Calculated properties

rev-vdW-DF2 predicts that Al2CuInO5 (P3m1, No. 156) (keeping the Sc2CuInO5 lattice) has a 589 nm reflectivity of 11.37 %, a n at 589 nm of 1.871, a 589 nm extinction coefficient of 0.450, a n at 193 nm of 2.006 and a 193 nm extinction coefficient of 0.919.
DFT-r2SCAN gives Sb (P4/mmm, No. 123) a 589 nm reflectivity of 93.66 %, a 589 nm extinction coefficient of 5.927, a n at 193 nm of 1.755 and a 193 nm extinction coefficient of 2.334. Measurements on Sb (R-3m) find a refractive index of 3.04 (at 589 nm, bulk metal).
DFT-r2SCAN predicts that Cu2CoS3 (Pmmn, No. 59) has a 589 nm reflectivity of 66.46 %, a n at 589 nm of 1.208, a 589 nm extinction coefficient of 3.087, a n at 193 nm of 1.785 and a 193 nm extinction coefficient of 1.436.
DFT-r2SCAN gives Zr2Ta3Cr (R-3m, No. 166) (ε_[1-100] = +2.4%, uniaxial) a 589 nm reflectivity of 58.52 %, a n at 589 nm of 3.769, a 589 nm extinction coefficient of 3.688, a n at 193 nm of 1.529 and a 193 nm extinction coefficient of 2.569.
BEEF-vdW predicts that Hf3Au5 (P4/mmm, No. 123) has a 589 nm reflectivity of 50.10 %, a n at 589 nm of 3.290, a 589 nm extinction coefficient of 2.823, a n at 193 nm of 1.738 and a 193 nm extinction coefficient of 2.336.
DFT-PBEsol gives ZrRuSi (P-62m) (+4.5% uniaxial strain along [11-20]) (remark: doubtful: the k-mesh, or the interpolation on it, may be too coarse) a 589 nm reflectivity of 54.28 %, a n at 589 nm of 4.173 and a 589 nm extinction coefficient of 3.123.
r2SCAN+rVV10 gives Cu2CdSnSe4 (C2) a 589 nm reflectivity of 41.77 %, a n at 589 nm of 2.697, a 589 nm extinction coefficient of 2.204, a n at 193 nm of 1.346 and a 193 nm extinction coefficient of 1.980.
DFT-r2SCAN predicts that Ti2Co3Ni2Al3 (P4mm, No. 99) (under 4 GPa pressure) (remark: doubtful: the cells may be in different spin or electronic states, so their differences needn't come from the stated change) has a 589 nm reflectivity of 43.71 %, a n at 589 nm of 3.190, a 589 nm extinction coefficient of 2.261, a n at 193 nm of 1.695 and a 193 nm extinction coefficient of 2.184.
DFT-r2SCAN predicts that WCu3 (I4/mmm, No. 139) has a 589 nm reflectivity of 53.12 %, a n at 589 nm of 3.088, a 589 nm extinction coefficient of 3.104, a n at 193 nm of 1.641 and a 193 nm extinction coefficient of 1.554.
DFT-r2SCAN gives Pd3Sn (P6_3/mmc, No. 194) (keeping the Ag3Sn lattice) a 589 nm reflectivity of 63.28 %, a n at 589 nm of 2.135, a 589 nm extinction coefficient of 3.664, a n at 193 nm of 1.227 and a 193 nm extinction coefficient of 1.571.
DFT-PBEsol predicts that FeAg3F7 (Cmmm) has a 589 nm reflectivity of 1.726 %, a n at 589 nm of 1.223, a 589 nm extinction coefficient of 0.191, a n at 193 nm of 1.602 and a 193 nm extinction coefficient of 0.455.
DFT-HSE06 gives Ba2Ga2O5 (Ima2) (on the lattice of Ba2In2O5) a 589 nm reflectivity of 14.81 %, a n at 589 nm of 2.247, a 589 nm extinction coefficient of 0.090, a n at 193 nm of 2.170 and a 193 nm extinction coefficient of 0.706.